Simulation summary

| crystal | space group | case | theory | lowest zone-centre optic mode frequency (negative when imaginary) [cm^-1] |
|---|---|---|---|---|
| ordered Sn0.25Ge0.75 | P-4m2 | +2% biaxial strain in the (100) plane | GFN1-xTB (tight binding) | 54.33 |
| SrBi2O6 | P-31m | +1.5% uniaxial strain along [0001] | MACE-MPA-0 (machine-learned potential) | 80.05 |
| ordered In0.5Ga0.5As | P3m1 | on the lattice of InGaP2 | MACE-MPA-0 (machine-learned potential) | 28.66 |
| Cu2AgZn | Fm-3m | - | DFT-r2SCAN | 143.4 |